1. diamond cubic Si in Fd-3m, C on Si's site next to N on Si's site, net spin 1 μB at charge 0 and 0 μB at charge -1: DD-r2SCAN (remark: such values missed their lab check) photon energy of vertical emission on electron capture at charge 0, if radiative 0.45 eV, vertical photoionization energy for electron emission from charge state -1 0.68 eV, Eem for hole capture at q = -1 (vertical, if radiative) 0.47 eV, vertical optical ionization energy, hole to the valence band, initial charge state 0 0.69 eV
2. alpha-quartz SiO2 in P3221, No. 154, Zr–O complex (Zr_Si–O_i), net spin 2 μB at charge +2 and 1 μB at charge +1: HSE (remark: it has rearranged away from the named sites; such energies were too low in their lab check) photon energy of vertical emission on electron capture at charge +2, if radiative 4.91 eV, vertical optical ionization energy, hole to the valence band, initial charge state +2 2.91 eV
3. MgO in Fm-3m, C on O's site, net spin 0 μB at charge +4 and 1 μB at charge +3: r²SCAN (remark: it has rearranged away from the named sites; one charge is never the lowest (negative U); an unsure charge correction; such energies were too low in their lab check) photon energy of vertical emission on electron capture at charge +4, if radiative 1.59 eV, vertical optical ionization energy, hole to the valence band, initial charge state +4 4.10 eV
4. theta-Al2O3 in C2/m, No. 12, Al vacancy (V_Al), on the Al site with 4 O neighbours at a mean 1.77 Å, net spin 2 μB at charge -1 and 1 μB at charge -2, in a metastable form at charge -2: HISS (remark: such values missed their lab check) photon energy of vertical emission on electron capture at charge -1, if radiative 3.12 eV, vertical photoionization energy for electron emission from charge state -2 6.32 eV, Eem for hole capture at q = -2 (vertical, if radiative) 1.52 eV, vertical optical ionization energy, hole to the valence band, initial charge state -1 4.72 eV
5. monoclinic HfO2 in P21/c, No. 14, Ti–N complex (Ti_Hf–N_i), net spin 1 μB at charge -2 and 0 μB at charge -3, in a metastable form at charge -2: r²SCAN (remark: one charge is never the lowest (negative U); the same atoms are lower as another defect; such energies were too low in their lab check) photon energy of vertical emission on electron capture at charge -2, if radiative 0.93 eV, vertical photoionization energy for electron emission from charge state -3 4.05 eV
6. wurtzite AlN in P63mc, interstitial O, net spin 1 μB at charge -1 and 0 μB at charge -2, in a metastable form at charge -1: r²SCAN (remark: one charge is never the lowest (negative U); such energies were too low in their lab check) photon energy of vertical emission on electron capture at charge -1, if radiative 1.58 eV, vertical photoionization energy for electron emission from charge state -2 3.76 eV, Eem for hole capture at q = -2 (vertical, if radiative) 1.14 eV, vertical optical ionization energy, hole to the valence band, initial charge state -1 3.33 eV
7. wurtzite ZnO in P63mc, Te on O's site, net spin 0 μB at charge +4 and 1 μB at charge +3, in a metastable form at charge +3: r²SCAN (remark: the same atoms are lower as another defect; one charge is never the lowest (negative U); an unsure charge correction; one charge would lose its carrier to a band; such energies were too low in their lab check) photon energy of vertical emission on electron capture at charge +4, if radiative 0.65 eV, vertical optical ionization energy, hole to the valence band, initial charge state +4 0.61 eV
8. zinc-blende GaP, Ti-on-Ga substitution (Ti_Ga), net spin 1 μB at charge 0 and 2 μB at charge -1: HSE (remark: such energies were too low in their lab check) photon energy of vertical emission on electron capture at charge 0, if radiative 0.62 eV, vertical photoionization energy for electron emission from charge state -1 0.82 eV, Eem for hole capture at q = -1 (vertical, if radiative) 1.44 eV, vertical optical ionization energy, hole to the valence band, initial charge state 0 1.64 eV
9. beta-Si3N4, Mg–H complex (Mg_Si–H_i), net spin 1 μB at charge 0 and 0 μB at charge -1, in a metastable form at charge 0: HISS (remark: such values missed their lab check) photon energy of vertical emission on electron capture at charge 0, if radiative 4.66 eV, vertical optical ionization energy, hole to the valence band, initial charge state 0 1.96 eV
10. zinc-blende CdTe in F-43m, Pd on Cd's site, net spin 3 μB at charge +1 and 2 μB at charge 0: HSE (remark: such energies were too low in their lab check) photon energy of vertical emission on electron capture at charge +1, if radiative 1.15 eV, vertical optical ionization energy, hole to the valence band, initial charge state +1 0.36 eV
11. InGaZnO4 in P2/m, No. 10, Mg–N complex (Mg_Zn–N_O), with its cations ordered, on the O site with 2 Ga + 2 Zn neighbours at a mean 1.99 Å, net spin 1 μB at charge +2 and 0 μB at charge +1, in a metastable form at charge +1: HSE (remark: one charge is never the lowest (negative U); the pair isn't bound at some charges; such energies were too low in their lab check) photon energy of vertical emission on electron capture at charge +2, if radiative 0.24 eV, vertical photoionization energy for electron emission from charge state +1 2.83 eV, Eem for hole capture at q = +1 (vertical, if radiative) 0.19 eV, vertical optical ionization energy, hole to the valence band, initial charge state +2 2.78 eV
12. ZrSiO4 in I41/amd, No. 141, N-on-O substitution (N_O), net spin 2 μB at charge +3 and 1 μB at charge +2, in a metastable form at charge +2: DD-r2SCAN (remark: one charge is never the lowest (negative U); the same atoms are lower as another defect; such values missed their lab check) photon energy of vertical emission on electron capture at charge +3, if radiative 3.22 eV, vertical photoionization energy for electron emission from charge state +2 6.98 eV, Eem for hole capture at q = +2 (vertical, if radiative) 0.70 eV, vertical optical ionization energy, hole to the valence band, initial charge state +3 4.46 eV
13. cubic In2O3, Te-on-O substitution (Te_O), net spin 1 μB at charge +1 and 0 μB at charge 0: HISS (remark: one charge is never the lowest (negative U); the host also self-traps holes; such values missed their lab check) Eem for hole capture at q = 0 (vertical, if radiative) 1.28 eV
14. 2H-MoS2, Cl-on-S substitution (Cl_S), net spin 0 μB at charge +1 and 1 μB at charge 0: HISS (remark: such values missed their lab check) photon energy of vertical emission on electron capture at charge +1, if radiative 0.44 eV, vertical photoionization energy for electron emission from charge state 0 0.89 eV, Eem for hole capture at q = 0 (vertical, if radiative) 0.43 eV, vertical optical ionization energy, hole to the valence band, initial charge state +1 0.89 eV
15. 4H-SiC in P63mc, Al on Si's site next to a vacancy of C, on the hexagonal site of C and the quasi-cubic site of Si, net spin 1 μB at charge 0 and 0 μB at charge -1: DD-r2SCAN (remark: the spin is unsure; a lower electronic state was found; such values missed their lab check) photon energy of vertical emission on electron capture at charge 0, if radiative 0.36 eV, vertical photoionization energy for electron emission from charge state -1 1.45 eV, Eem for hole capture at q = -1 (vertical, if radiative) 2.05 eV, vertical optical ionization energy, hole to the valence band, initial charge state 0 3.14 eV
16. alpha-GaN, Ge–Mn complex (Ge_Ga–Mn_Ga), net spin 4 μB at charge +1 and 5 μB at charge 0: DD-r2SCAN (remark: such values missed their lab check) photon energy of vertical emission on electron capture at charge +1, if radiative 1.62 eV, vertical photoionization energy for electron emission from charge state 0 2.98 eV, Eem for hole capture at q = 0 (vertical, if radiative) 0.71 eV, vertical optical ionization energy, hole to the valence band, initial charge state +1 2.07 eV
17. rutile TiO2, Ni-on-Ti substitution (Ni_Ti), net spin 1 μB at charge -1 and 2 μB at charge -2: r²SCAN (remark: depends on the cell's size; such energies were too low in their lab check) photon energy of vertical emission on electron capture at charge -1, if radiative 0.68 eV
18. bixbyite Y2O3, Zn-on-Y substitution (Zn_Y), on the Y site with 6 O neighbours at a mean 2.28 Å, net spin 2 μB at charge +1 and 1 μB at charge 0: DD-r2SCAN (remark: the same atoms are lower as another defect; the host also self-traps holes; such values missed their lab check) Eem for hole capture at q = 0 (vertical, if radiative) 0.38 eV, vertical optical ionization energy, hole to the valence band, initial charge state +1 2.93 eV
19. cubic BAs in F-43m, No. 216, Ti-on-B substitution (Ti_B), net spin 0 μB at charge +1 and 1 μB at charge 0, in a metastable form at charge +1: DD-r2SCAN (remark: such values missed their lab check) photon energy of vertical emission on electron capture at charge +1, if radiative 1.49 eV, vertical photoionization energy for electron emission from charge state 0 1.56 eV, Eem for hole capture at q = 0 (vertical, if radiative) 0.32 eV, vertical optical ionization energy, hole to the valence band, initial charge state +1 0.39 eV
20. hexagonal La2O3 in P-3m1, No. 164, C-on-La substitution (C_La), net spin 1 μB at charge -2 and 2 μB at charge -3, in a metastable form at charge -2: HISS (remark: one charge is never the lowest (negative U); the same atoms are lower as another defect; the host also self-traps holes; such values missed their lab check) Eem for hole capture at q = -3 (vertical, if radiative) 2.66 eV, vertical optical ionization energy, hole to the valence band, initial charge state -2 5.37 eV
21. zinc-blende GaAs in F-43m, No. 216, Mo interstitial (Mo_i), net spin 2 μB at charge +2 and 1 μB at charge +1: HISS (remark: such values missed their lab check) photon energy of vertical emission on electron capture at charge +2, if radiative 1.00 eV, vertical photoionization energy for electron emission from charge state +1 1.34 eV, Eem for hole capture at q = +1 (vertical, if radiative) 0.37 eV, vertical optical ionization energy, hole to the valence band, initial charge state +2 0.72 eV
22. h-BN in P63/mmc, N on B's site, net spin 1 μB at charge +1 and 0 μB at charge 0: r²SCAN (remark: such energies were too low in their lab check) photon energy of vertical emission on electron capture at charge +1, if radiative 2.39 eV, vertical photoionization energy for electron emission from charge state 0 4.29 eV, Eem for hole capture at q = 0 (vertical, if radiative) 0.49 eV, vertical optical ionization energy, hole to the valence band, initial charge state +1 2.40 eV
23. zinc-blende SiGe in F-43m, vacancy of Si next to interstitial H, an ordered alloy, net spin 0 μB at charge +1 and 1 μB at charge 0: HSE (remark: such energies were too low in their lab check) photon energy of vertical emission on electron capture at charge +1, if radiative 0.84 eV, vertical optical ionization energy, hole to the valence band, initial charge state +1 0.25 eV
24. fluorite CeO2, O vacancy (V_O), net spin 0 μB at charge +2 and 1 μB at charge +1: HISS (remark: such values missed their lab check) photon energy of vertical emission on electron capture at charge +2, if radiative 0.29 eV, vertical photoionization energy for electron emission from charge state +1 2.27 eV, Eem for hole capture at q = +1 (vertical, if radiative) 2.01 eV, vertical optical ionization energy, hole to the valence band, initial charge state +2 3.99 eV